r2SCAN meta-GGA predicts that an O atom (bonded to 1 In and 3 Zn; 3.16 Å from the defect) at an O vacancy (charge +2; the missing O was bonded to 4 Zn; nearest metals Zn at 2.2 Å, Zn at 2.2 Å, Zn at 2.3 Å, Zn at 2.6 Å and In at 2.9 Å) in amorphous In-Zn mixed oxide with a molar In-to-Zn ratio of 1:5 (remark: not checked against measurements; a learned potential made the glass; without the cell's charged background, about 0.2 eV higher per unit of positive charge; with the core hole its sign may differ) has an initial-state O 1s binding energy relative to the average for oxygen in the defect-free film of 0.02 eV and an O 1s binding energy shift without final-state effects, relative to the same atom in the absence of the defect of 0.06 eV.
harmonic transition-state theory on optB88-vdW//rev-vdW-DF2 predicts that Rh(cycloocta-1,5-diene)(C5H5)_ads → Rh(cyclo[CCH2CH2CHCHCH2CH2CH])(C5H5)_ads + H_ads on the (100) facet of rhodium (cod: 1,5-cyclooctadiene) (remark: the same calculation in rev-vdW-DF2 missed its lab check on barriers; an adsorbate's ring lies on the surface, and has nearly left its metal; only an estimate, as no saddle converged) has a 300 °C reverse rate constant per site at unit coverages, log10(k/s⁻¹) of -9.5.
HSE06 hybrid DFT predicts that C_O-F complex near the a-HfO2/a-InGaZnO4 interface (a-InGaZnO4 side of interface 1, d = 0.9 Å) (remark: one site in one model; includes a wider rearrangement of the stack; an unsure charge correction; not checked against measurements) has a fluorine binding energy (positive when bound, relative to the free atom) for a charge-conserving reaction at q = +3 of 4.61 eV and an Eb(F) at EF = EC of a-InGaZnO4 (vs. free F atom, Eb > 0 means bound) of 4.13 eV.
GGA-PBEsol gives the band of the rock of CH3 bonded to Si (mixed with the antisymmetric Si-C stretch of CH3 bonded to Si; the 2nd highest in wavenumber of 3 such; 2 modes per cell) at the reacting site after the step N-H* + SiMe3(NMe2) → N-SiMe3* + HNMe2 on β-Si3N4(10-10) with 4.5 NH2/nm² and 4.5 NH/nm² (cell area 1.3 nm²) (remark: not checked against measurements; the product may have lower forms) an infrared intensity I⊥ (per cell, field perpendicular to the surface plane) of 4.3 km/mol.
r²SCAN ΔSCF on r²SCAN+rVV10 geometries gives a surface Ta atom (bonded to H and 3 N, and to O of the adsorbate; level with the adsorbate-free surface's top heavy atom; one of 2 alike) beside reacted EtOH (split into C2H5O (on Ta) and H (on Ta)) on bare θ-TaN(0001), ending in Ta (1.12 nm⁻² coverage) (remark: its lab check passed, but had no case like this; the surface is metastable, as it has a lower form; its calibration, in a metal, may not carry over; other products may be lower) a Ta 4f7/2 core-level binding energy (CLBE, Fermi-level reference, aligned to one measured peak) of 23.05 eV.
PBE0-D3(BJ)/SMD//B3LYP-D4 gives Si nitride Si-N bond cleavage by OH⁻ (SiF3-N(SiH3)2 cluster, aqueous phase) (6 extra explicit H2O, [etchant] = 1 M, associative pathway) (remark: this method missed its lab check; in ωB97M-V/SMD it lies below a neighboring minimum, so is no barrier from that side) a Gibbs free energy of TS2 (Si–O bond formation) relative to the separated reactants at 25 °C of -24.7 kJ mol⁻¹ and a G(TS4) − G(separated reactants) for Si-N cleavage at 25 °C of -48.5 kJ mol⁻¹.
RPBE on rescaled r²SCAN geometries gives a freestanding 0.36-nm-thick (101)-oriented thin film of Os2Al3 (space group I4/mmm, #139) (6 atomic layers, symmetric Al termination, as-cut d12 = 0.59 Å to the subsurface Al layer, T = 300 K, I ∥ [1-1-1]) (remark: not checked against measurements) a ballistic conductance per unit width of 1.29 G₀/nm, a conductance per unit cross-section in the ballistic limit of 0.272 ×10¹⁵ S/m², a ballistic conductance per area normalized to the bulk value of 0.907 and a bulk-normalized conductivity (CRTA, same τ as bulk) of 0.532.
r²SCAN+rVV10 predicts that one adsorbed Pd atom on an Pt(111) substrate (no reaction with the surface) (remark: this method missed its lab check; the program warned about an electronic state) has a −E_ads, relative to the free atom (positive for stable adsorption) of 3.78 eV.
r²SCAN+rVV10 predicts that restructured a-SiO2 terminated by free OH after adsorption of 1.4 HF molecules per nm² (1.45 nm² surface cell) (remark: a rebuilt layer, which a real surface needn't reach; from a provisional projection; one patch of a glass that a learned potential made) has a mean ICOHP for F-Si pairs where the added F binds to 1 Si of -9.19 eV and an average covalent bond order ICOBI between F and Si for newly added F bonded to 1 Si of 0.69.
HSE06 hybrid DFT predicts that Cr on Sn's site in rutile SnO2 (space group P42/mnm) (charge 0, spin 1, about D2h symmetry, nucleus: O with 3 Sn at 2.05 to 2.07 Å, 3.8 Å from the atom with the most spin, mean of 4 alike) has a p-orbital spin population in the atom's PAW sphere of 0.003 electrons.
RPBE//rev-vdW-DF2 gives the splitting of CH2OH* into CH2* and OH* on the NiAl(100) surface with aluminum as the outermost layer (remark: not checked against measurements) a reaction energy E_rxn, non-interacting separate adsorbates of -1.84 eV.
ωB97M-V/SMD//B3LYP-D4 predicts that the first transition state in the aqueous cleavage of the Ge-N bond of GeF3-NH2 (a cluster model of the oxidised surface of a nitride of Ge) by HF with H3O⁺ (3 further explicit waters, etchant at 1 mol/L, its parts already together, associative path; at this point: Ge-F forms and H transfer) has a Wiberg bond index of the Ge–N bond to the leaving group of 0.89, an IAO atomic charge at the Ge centre of 1.94 e and a leaving N atom charge (IAO) of -0.93 e.
r²SCAN on HSE06 geometries predicts that a complex of Hf at the Al position and N at the O position in corundum (Al2O3) (charge -1, spin 1/2, about C1 symmetry, nucleus: O with 3 Al at 1.79 to 1.99 Å and 1 Hf at 2.08 Å, 2.08 Å from the atom with the most spin) (remark: in a test radical the isotropic part was over 25% off the all-electron value) has an a_iso(¹⁷O) of -3.64 MHz and an anisotropic part b of the ¹⁷O hyperfine interaction (A∥ = a_iso + 2b) of -5.70 MHz.
RPBE predicts that Fe on Zr's site in rock-salt ZrN (space group Fm-3m) (remark: not checked against measurements) has an elastic dipole P, with Pij = P δij (positive for expansion of the host) of -4.5 eV.
HISS gives H interstitial close to the Ge(001)/SiO2 interface (0.4 Å from interface 2 in a-SiO2, bonded to 1 O for q = +1 and to 1 O for q = -1) (remark: one site in one model; includes a wider rearrangement of the stack; its rebonding leaves an atom further out short of a bond; the H stays a proton, with its electrons on the stack's own atoms; its depth differs with its charge; the same calculation in HSE06 missed its lab check) a thermodynamic charge-state transition energy (+1/-1) from the top of the germanium valence band of 0.77 eV.
ωB97M-V//ωB97X-D3(BJ) predicts that gaseous Hf(iPr)(NMe2)3 (name: tris(dimethylamido)(isopropyl)hafnium) has a C 2p weight in the hole orbital created by vertical ionization of 54 %, a H 1s weight in the hole orbital created by vertical ionization of 16 %, a N 2p weight in the hole orbital created by vertical ionization of 14 %, a Hf 5d weight in the hole orbital created by vertical ionization of 7 % and a root-mean-square orbital radius r_rms of the electron removed by vertical ionization of 2.0 Å.
r²SCAN on r²SCAN+rVV10 geometries predicts that a surface Zn atom (bonded to 3 O, and to S of the adsorbate; level with the adsorbate-free surface's top heavy atom) beside intact adsorbed EtSH on clean wz-ZnO(10-10) surface (0.75 nm⁻² coverage) (remark: at best metastable, as a reacted form is lower) has a ground-state Bader charge of Zn of 1.20 e and a Zn Bader charge (core-hole state, incl. hole charge) of 1.77 e.
rev-vdW-DF2//r²SCAN+rVV10 gives the reaction HBr(g) → HBr(surface, split or whole) on HBr/TiO2(110) (rutile, 7.8 molecules nm⁻² adsorbed on the clean surface) (1.15 nm² surface cell) (remark: not checked against measurements; a rebuilt layer, which a real surface needn't reach; sensitive to the slab's thickness) a mean reaction energy between zero coverage and this coverage of -0.74 eV and a mean ΔE_rxn from 5.2 nm⁻² up to this coverage of -0.28 eV.
r²SCAN+rVV10 + spin-orbit coupling predicts that a neighbouring Nb_W + C_Se defect pair in a free-standing 2H-WSe2 monolayer (remark: such values missed their lab check) has an E(+/0) - E_VBM of -0.39 eV, an E_CBM - E(+/0) of 1.80 eV, a (+1/0) charge transition level relative to the vacuum level of -5.48 eV, an E(0/-) - E_VBM of 0.38 eV, an E_CBM - E(0/-) of 1.03 eV and a (0/-1) charge transition level relative to the vacuum level of -4.70 eV.
rev-vdW-DF2//r²SCAN+rVV10 gives the reaction Al* + 3 F* + en(g) → Al vacancy + AlF3(en)(g) (en = ethylenediamine) at a top Al atom (originally bonded to 6 F) on α-AlF3(01-12) at its sixfold site (1.92 nm² cell) (remark: not checked against measurements) an energy change of the overall reaction per etched atom of 2.86 eV.
LAK on r²SCAN geometries predicts that an O atom (bonded to 1 In and 2 Ga; 3.02 Å from the defect) at an O vacancy holding two H (charge +2; as one H on metal and a hydroxyl; the missing O was bonded to 3 Ga; nearest metals Ga at 1.8 Å, Ga at 2.1 Å, Ga at 2.1 Å, Ga at 3.1 Å and Ga at 3.6 Å) in amorphous In-Ga mixed oxide with a molar In-to-Ga ratio of 1:5 (remark: such values missed their lab check; a learned potential made the glass) has a C_Q(¹⁷O) of 5.00 MHz.
B3LYP-D4/C-PCM gives the third intermediate in the aqueous cleavage of the Si-N bond of Si(NHSiH3)F2-NHSiH3 (a cluster model of silicon nitride) by HF with HCl (3 further explicit waters, etchant at 1 mol/L, its parts already together, associative path; at this point: adduct) a Si–N distance to the leaving group of 1.820 Å.
transition-state theory with Eckart tunneling on PW6B95-D3(BJ)//ωB97X-D3(BJ) predicts that the protonolysis reaction RhClF5(g) + HCl(g) → RhCl2F4(g) + HF(g) (remark: the same calculation in ωB97M-V missed its lab check on rates; in ωB97M-V at 300 °C it's limited by collisions, so only an upper bound; overstated, as the saddle lies below the reactants; another path may be far faster) has a log₁₀ of the rate coefficient in cm³ molecule⁻¹ s⁻¹ at 100 °C in the high-pressure limit of -9.4, a log₁₀ of the rate coefficient in cm³ molecule⁻¹ s⁻¹ at 200 °C in the high-pressure limit of -9.4, a log₁₀ of the rate coefficient in cm³ molecule⁻¹ s⁻¹ at 300 °C in the high-pressure limit of -9.5 and a log₁₀ of the rate coefficient in cm³ molecule⁻¹ s⁻¹ at 400 °C in the high-pressure limit of -9.6.
DFT-LDA predicts that Sr,Ta co-doped antipolar orthorhombic Pbca HfO2 with 3.12% Sr and 6.25% Ta on the cation sites (stress-free, Hf29Ta2SrO64 SQS supercell, one configuration) (remark: not checked against measurements) has a computed bandgap energy (counting any defect levels) of 3.60 eV.
r²SCAN-D4/SMD//B3LYP-D4 gives the oxidation of the Ge–Si bond in SiGe (modeled by the cluster GeH3-SiH3) by H2O2 combined with HCl in aqueous solution (extra explicit H2O: 3, etchant: 1 M and preassociated, oxidation: single-step) (remark: this method missed its lab check; another saddle is lower in this method; ωB97M-V's barriers for Ge and SiGe are far above those from measured etch rates) a Gibbs free energy barrier at 25 °C (largest rise from the reactants or any preceding minimum) of 107.9 kJ mol⁻¹ and a log10 of the pseudo-first-order Eyring rate constant per bond in s⁻¹ at 25 °C and 1 mol/L preassociated etchant of -6.1.
LAK on r²SCAN geometries predicts that a Zn atom (with a share of the trapped electrons; neighbours O at 1.94, 2.12 and 2.13 Å; nearest metal Ga at 2.39 Å; 4.01 Å from the defect) at interstitial H (charge -1; as a hydroxyl; nearest metals Ga at 2.5 Å, Zn at 2.5 Å, Ga at 2.5 Å, Ga at 2.7 Å and Ga at 2.8 Å) in amorphous Ga-Zn mixed oxide with a molar Ga-to-Zn ratio of 2:1 (remark: such values missed their lab check; a learned potential made the glass; metals trap two of the electrons; the sign means little, as η is near 1) has a ⁶⁷Zn quadrupole coupling constant (C_Q) of -22.7 MHz and an electric field gradient asymmetry parameter of 0.96.
HSE06 hybrid DFT predicts that Sb at the Zn position in cubic ZnTe (M_tot = 1 μ_B at q = 0, M_tot = 0 μ_B at q = -1) has a generalized coordinate change ΔQ, charge states 0/-1 of 12.61 amu^½ Å and a largest atomic displacement between the 0 and -1 charge states of 1.26 Å.
ωB97M-V//ωB97X-D3(BJ) gives the gas-phase dissociative electron attachment e⁻ + TeCl(OtBu) → Te(OtBu)⁻ + Cl (remark: not checked against measurements) a thermochemical reaction threshold ΔE(0 K) of 0.90 eV.
RPBE on rescaled rev-vdW-DF2 geometries predicts that atomic O on the Si/Ti-terminated C54-TiSi2(131) surface (axis order a < b < c, 1.4 O·nm⁻², most stable site) (remark: the same calculation in rev-vdW-DF2 missed its lab check on pure metals) has an adsorption energy of O relative to H2O(g) − H2(g) (negative = exothermic) of -1.53 eV.
LDA + Kubo-Greenwood on PBEsol geometries predicts that chemical (antisite) disorder in Al3V (space group I4/mmm, #139) (D0₂₂, LRO parameter 0.75 (1 = perfect order, 0 = random), FM starting configuration, no lattice vibrations, orientation-averaged, spin channels conducting in parallel) (remark: not checked against measurements; spin mixing could raise it; unreliable and perhaps mostly an artifact, as the method gives even the perfect crystal a sizable resistivity; the host has few or slow carriers, so it may be off severalfold) has a residual electrical resistivity of 250 μΩ-cm.
GGA-PBEsol predicts that polar orthorhombic (Pca21) Hf0.5Zr0.5O2 with Al on 6.25% of the cation sites and H on 3.12% of the anion sites (at zero stress, one Hf15Zr15Al2O62H2 SQS realization, spatially uniform switching, roles of polar and spacer layers exchanged) (remark: the same calculation in r2SCAN+rVV10 missed its lab check; the saddle didn't fully converge; real films switch at far lower fields) has an intrinsic coercive field from the maximum slope of the switching path, forward of 10.1 MV/cm and an intrinsic coercive field from the maximum slope of the switching path, backward of 6.3 MV/cm.
HSE06 hybrid DFT gives a complex of Mo at the In position and an In vacancy in c-In2O3 (In sites with 6 O ligands, mean bond length 2.19 Å, and 6 O ligands, mean bond length 2.19 Å, net spin moment 0 μB when the charge is +2 and 1 μB when it is +1, metastable geometry at charge +1) (remark: one charge is never the lowest (negative U); such barriers missed their lab check, and real ones can be far lower) an electron capture barrier Eb (classical, CCD, initial charge state q = +2) of 0.07 eV.